Calculated properties

When Sc3O2Se2 (R-3m) is calculated with r2SCAN, the E_form is -2.81 eV per atom.